Simulation summary

Within PBEsol, a neutral barium vacancy defect (Vac_Ba) in tetragonal Ba₂Cu₄SnGe₃ in P4̄m2 (30-atom cell, chemical potentials of the pure elements) (remark: doubtful: it relaxed to a cell whose proportions differ from the given one's by over 8%) is found to have a formation energy of 3.6 eV.
Neutral antisite platinum on the iridium sublattice (Pt_Ir) in monoclinic Ir₂Co₂PtAl₅ in C2/m (30-atom cell, chemical potentials of the pure elements) was studied in PBEsol (remark: doubtful: it relaxed to a cell whose proportions differ from the given one's by over 8%), where its formation energy equals -0.1 eV.
A neutral indium vacancy defect (Vac_In) in hexagonal Au₃Ag₂In in P6̄m2 (24-atom cell, chemical potentials of the pure elements) was studied in PBEsol+D3(BJ) (remark: doubtful: it includes the strain energy of another functional's geometry), where its formation energy equals 0.9 eV.
A neutral interstitial lithium atom (Liᵢ) in monoclinic InGa₅P₆ in Pm (24-atom cell, chemical potentials of the pure elements) was studied in r²SCAN+D3(BJ)-ATM, where its formation energy equals 0.7 eV.
Within HSE06, a neutral silicon vacancy defect (Vac_Si) (4-fold site) in tetragonal Ca₂Pt₄GaSi₃ in P4̄m2 (40-atom cell, chemical potentials of the pure elements) (remark: doubtful: it includes the strain energy of another functional's geometry) is found to have a formation energy of 1.4 eV.
Within rVV10, neutral antisite platinum on the selenium sublattice (Pt_Se) (site 3 of 4) in monoclinic TiSnPt₂Se₈ in C2/m (24-atom cell, chemical potentials of the pure elements) (remark: doubtful: it relaxed to a cell whose proportions differ from the given one's by over 8%) is found to have a formation energy of 1.0 eV.
Neutral antisite sulfur on the zirconium sublattice (S_Zr) in trigonal Hf₂Zr₂NbS₁₀ in P3̄m1 (45-atom cell, chemical potentials of the pure elements) was studied in SG4 (remark: doubtful: it includes the strain energy of another functional's geometry), where its formation energy equals 6.2 eV.
A neutral tellurium vacancy defect (Vac_Te) (site 4 of 7) in rhombohedral Cd₂Zn₅Te₇ in R3m (42-atom cell, chemical potentials of the pure elements) was studied in r2SCAN, where its formation energy equals 2.4 eV.